{"formula": "rhombohedral ScZnAlO4", "sg": "R3m, rhombohedral", "case": "lithium substitutional on zinc, ε_biaxial = -3%, strain plane (0001) in the ordered-cell basis, doping level 1/4", "xc": "DFT (PBE)", "remark": "doubtful", "net spin moment of the cell [μB]": 0.968, "largest spin moment on one atom [μB]": 0.141}
{"formula": "tetragonal BaTiO3", "sg": "P4mm", "case": "neutral Ba vacancy, 40-atom cell", "xc": "PW91", "remark": "doubtful", "net spin moment of the cell [μB]": 0.133, "largest spin moment on one atom [μB]": 0.012}
{"formula": "6H-ZnS", "sg": "P63mc", "case": "neutral Zn-on-S antisite (site 1 of 3), 36-atom cell", "xc": "optB88-vdW", "remark": "doubtful: the moment doesn't fit the electron count, so bands are partly filled on this k-mesh", "net spin moment of the cell [μB]": 1.859, "largest spin moment on one atom [μB]": 0.242}
{"formula": "baddeleyite (ZrO2)", "case": "nitrogen substitutional on oxygen (4-fold site), with 6.25% nitrogen", "xc": "DFT (PBE)", "net spin moment of the cell [μB]": 1, "largest spin moment on one atom [μB]": 0.431}
{"formula": "orthorhombic MgCdHg3S5", "sg": "Imm2, orthorhombic", "case": "silver substitutional on mercury (site 3 of 3), with 16.7% silver", "xc": "DFT (PBEsol)", "remark": "doubtful", "net spin moment of the cell [μB]": 0.405, "largest spin moment on one atom [μB]": 0.072}
{"formula": "hexagonal MgLiP", "sg": "P-62m, hexagonal", "case": "tellurium substitutional on phosphorus (next to 3 Li and 6 Mg), with 11.1% tellurium", "xc": "r²SCAN0", "remark": "doubtful", "net spin moment of the cell [μB]": 0.500, "largest spin moment on one atom [μB]": 0.010}
{"formula": "vacancy-ordered double perovskite Cs2PtCl6", "sg": "Fm-3m", "case": "neutral Cs vacancy, 36-atom cell", "xc": "r2SCAN meta-GGA", "remark": "doubtful: the moment doesn't fit the electron count, so bands are partly filled on this k-mesh", "net spin moment of the cell [μB]": 0.866, "largest spin moment on one atom [μB]": 0.076}
{"formula": "GaAlO3", "sg": "Cm", "case": "N substituting for O (next to 3 Ga), 5.56% N", "xc": "DFT-LDA", "net spin moment of the cell [μB]": 1, "largest spin moment on one atom [μB]": 0.705}
{"formula": "trigonal YAl2N3", "sg": "P-3m1, trigonal", "case": "neutral vacant yttrium site, 24 atoms/cell", "xc": "mBJ", "net spin moment of the cell [μB]": 3, "largest spin moment on one atom [μB]": 0.338}
{"formula": "NaLiNb2O6", "sg": "R3", "case": "neutral Li-on-Nb antisite (site 1 of 2), 40-atom cell", "xc": "BLYP", "net spin moment of the cell [μB]": 4, "largest spin moment on one atom [μB]": 0.655}
{"formula": "CoAl2O4", "sg": "Fd-3m", "case": "neutral Co vacancy, 28-atom cell", "xc": "DFT-LDA", "remark": "doubtful: the moment doesn't fit the electron count, so bands are partly filled on this k-mesh", "net spin moment of the cell [μB]": 3.126, "largest spin moment on one atom [μB]": 2.741}
{"formula": "H2FeSO5", "sg": "C2/c", "case": "N substituting for O (4-fold site), 1 in 20", "xc": "r2SCAN meta-GGA", "net spin moment of the cell [μB]": 17, "largest spin moment on one atom [μB]": 3.916}
{"formula": "KYF2I2", "sg": "R3m", "case": "Se substituting for I (6-fold site), 1 in 8", "xc": "r²SCAN+rVV10", "remark": "doubtful: the moment doesn't fit the electron count, so bands are partly filled on this k-mesh", "net spin moment of the cell [μB]": 0.778, "largest spin moment on one atom [μB]": 0.175}
{"formula": "rhombohedral CsIO3", "sg": "R3m, rhombohedral", "case": "nitrogen substitutional on oxygen, substituted fraction x = 1/27", "xc": "DFT (PBEsol)", "net spin moment of the cell [μB]": 1, "largest spin moment on one atom [μB]": 0.577}
{"formula": "Si3Ge5", "sg": "P3m1", "case": "P substituting for Ge (site 3 of 5), 5% P", "xc": "HSE06 hybrid DFT", "remark": "doubtful", "net spin moment of the cell [μB]": 0.500, "largest spin moment on one atom [μB]": 0.014}
{"formula": "rhombohedral Hf2CoAuSn2", "sg": "R3m, rhombohedral", "case": "platinum substitutional on cobalt, substituted fraction x = 1/4", "xc": "PW91", "remark": "doubtful: the cells may be in different spin or electronic states, so their differences needn't come from the stated change", "net spin moment of the cell [μB]": 0.244, "largest spin moment on one atom [μB]": 0.052}
{"formula": "BAlN2", "sg": "P-4m2", "case": "O substituting for N, under -1% of biaxial strain in the (001) plane (on the ordered crystal's own axes), 6.25% O", "xc": "PW91", "remark": "doubtful: the moment doesn't fit the electron count, so bands are partly filled on this k-mesh", "net spin moment of the cell [μB]": 0.592, "largest spin moment on one atom [μB]": 0.141}
{"formula": "β-Mn2V2O7", "sg": "C2/m, monoclinic", "case": "neutral vacant oxygen site (4-fold site), 33 atoms/cell", "xc": "SCAN", "net spin moment of the cell [μB]": 32, "largest spin moment on one atom [μB]": 4.415}
{"formula": "β-Ge3N4", "case": "neutral vacant nitrogen site (site 1 of 2), 28 atoms/cell", "xc": "DFT (PBEsol)", "remark": "doubtful", "net spin moment of the cell [μB]": 0.481, "largest spin moment on one atom [μB]": 0.053}
{"formula": "cubic Tl3VS4", "sg": "I-43m, cubic", "case": "iodine substitutional on sulfur, substituted fraction x = 1/16", "xc": "PBE+U", "net spin moment of the cell [μB]": 0.999, "largest spin moment on one atom [μB]": 1.443}
{"formula": "Al2NP", "sg": "R3m", "case": "neutral N vacancy, 28-atom cell", "xc": "SCAN", "remark": "doubtful: the moment doesn't fit the electron count, so bands are partly filled on this k-mesh", "net spin moment of the cell [μB]": 1.444, "largest spin moment on one atom [μB]": 0.076}
{"formula": "zinc-blende AlP", "sg": "F-43m", "case": "neutral Al vacancy, 32-atom cell", "xc": "DFT (PBE)", "remark": "doubtful: the moment doesn't fit the electron count, so bands are partly filled on this k-mesh", "net spin moment of the cell [μB]": 1.889, "largest spin moment on one atom [μB]": 0.170}
{"formula": "tetragonal CdAs2", "sg": "I4122, tetragonal", "case": "neutral arsenic antisite on the cadmium site, 24 atoms/cell", "xc": "DFT (PBE)", "remark": "doubtful: the moment doesn't fit the electron count, so bands are partly filled on this k-mesh", "net spin moment of the cell [μB]": 0.558, "largest spin moment on one atom [μB]": 0.098}
{"formula": "trigonal Bi2TeSe", "sg": "P3m1, trigonal", "case": "chlorine substitutional on tellurium (site 3 of 3), substituted fraction x = 1/9", "xc": "PBEsol+D3(BJ)", "remark": "doubtful", "net spin moment of the cell [μB]": 0.091, "largest spin moment on one atom [μB]": 0.009}
{"formula": "monoclinic BaSrF2ClI", "sg": "Pm, monoclinic", "case": "tellurium substitutional on chlorine (9-fold site), with 12.5% tellurium", "xc": "DFT (PBEsol)", "net spin moment of the cell [μB]": 1, "largest spin moment on one atom [μB]": 0.517}
{"formula": "AlSb", "sg": "F-43m", "case": "neutral Sb vacancy, 32-atom cell", "xc": "DFT (PBE)", "remark": "doubtful", "net spin moment of the cell [μB]": 0.499, "largest spin moment on one atom [μB]": 0.019}
{"formula": "HfSeS", "sg": "P-3m1", "case": "As substituting for Se (site 1 of 2), 1 in 16", "xc": "PBE+D3(BJ)", "remark": "doubtful", "net spin moment of the cell [μB]": 0.440, "largest spin moment on one atom [μB]": 0.088}
{"formula": "alpha-Si3N4", "case": "carbon substitutional on nitrogen (site 4 of 4), substituted fraction x = 1/16", "xc": "r2SCAN meta-GGA", "net spin moment of the cell [μB]": 1, "largest spin moment on one atom [μB]": 0.390}
{"formula": "rock-salt PbTe", "sg": "Fm-3m, cubic", "case": "antimony substitutional on lead, with 25% antimony", "xc": "r2SCAN meta-GGA", "remark": "doubtful", "net spin moment of the cell [μB]": 0.156, "largest spin moment on one atom [μB]": 0.058}
{"formula": "delafossite LaCuO2", "sg": "R-3m, rhombohedral", "case": "zinc substitutional on copper, with 25% zinc", "xc": "DFT (PBE)", "net spin moment of the cell [μB]": 0.999, "largest spin moment on one atom [μB]": 0.098}
{"formula": "matlockite-type SrFBr", "sg": "P4/nmm", "case": "S substituting for Br, 1 in 8", "xc": "DFT (PBEsol)", "net spin moment of the cell [μB]": 1, "largest spin moment on one atom [μB]": 0.697}
{"formula": "Hf3SSe5", "sg": "P3m1", "case": "neutral H interstitial, 36-atom cell", "xc": "r²SCAN+rVV10", "remark": "doubtful: the moment doesn't fit the electron count, so bands are partly filled on this k-mesh", "net spin moment of the cell [μB]": 0.771, "largest spin moment on one atom [μB]": 0.069}